DFT results

According to r2SCAN+rVV10, ZnLaFrSe₃ (space group Cmcm) has an average volume of francium atoms by Bader partitioning of 43.3 Å³, an average volume of lanthanum atoms by Bader partitioning of 21.6 Å³, an average volume of zinc atoms by Bader partitioning of 15.1 Å³ and an average volume of selenium atoms by Bader partitioning of 39.1 Å³.